DFT results

BaLa2O4 (Cmcm), +1.5% uniaxial strain along [100]
functional: DFT (PBEsol)
average electron effective mass: 0.77 m₀